DFT-PBE predicts that DyBa$_2$SbO$_6$ (Fm-3m) (remark: 4f moments left out) has a magnetic moment per atom of 0.00 μB/atom.
DFT-r2SCAN gives TlCl2 (P42/mnm) a magnetic moment per atom of 0.00 μB/atom.
DFT-r2SCAN predicts that SnPdRh$_2$ (Fm-3m) has a magnetic moment per atom of 0.18 μB/atom.
DFT-PBE gives cesium hexafluorozirconate (Cs$_2$ZrF$_6$) (Fm-3m) a magnetic moment per atom of 0.00 μB/atom.
DFT-PBE predicts that GaNd$_3$N (Pm-3m) (remark: 4f moments left out) has a magnetic moment per atom of 0.00 μB/atom.
DFT-r2SCAN gives ThCo2B2 (Fddd) a magnetic moment per atom of 0.00 μB/atom.
DFT-PBE predicts that ScSbO$_4$ (P2/c) has a magnetic moment per atom of 0.00 μB/atom.
r2SCAN+rVV10 predicts that CdTl$_3$F$_5$ (P4/nmm) has a magnetic moment per atom of 0.00 μB/atom.